a-HfO$_2$ with an OH site density of 6.7 sites/nm², (cyclopentadienyl)tris(dimethylamido)hafnium adsorbed on a full inhibitor layer of trichloro(propyl)silane (bound by Si(nPr)Cl3 + H* → SiC3H7Cl2* + HCl; 2.5 per nm²), 1.19 nm² cell; r2SCAN+rVV10 (remark: one patch of a glass that a learned potential made); d(H_mol···Cl_inh), shortest 2.80 Å; vertical distance of the precursor's Hf above the undisturbed layer's highest heavy atom 1.5 Å; net Bader charge of the adsorbed molecule 0.01 e
amorphous Si3N4 with 4.3 NH2 and 4.3 NH per nm², bis(ethylcyclopentadienyl)ruthenium adsorbed on a full inhibitor layer of trichloro(propyl)silane (bound by Si(nPr)Cl3 + H* → SiC3H7Cl2* + HCl; 2.6 per nm²), less one molecule per cell,, 1.16 nm² cell; r2SCAN+rVV10 (remark: one patch of a glass that a learned potential made; the slab has a lower form); d(H_mol···Cl_inh), shortest 2.81 Å; vertical distance of the precursor's Ru above the undisturbed layer's highest heavy atom 1.5 Å; net Bader charge of the adsorbed molecule 0.00 e